| crystal | functional | remark | S–T gap (E_triplet − E_singlet) [kJ/mol] |
|---|---|---|---|
| gaseous Ir(SiH3)2Cl3 | r2SCAN-D4//ωB97X-D3(BJ) | a species has a lower, rearranged form; strong spin-orbit coupling is left out | 7.1 |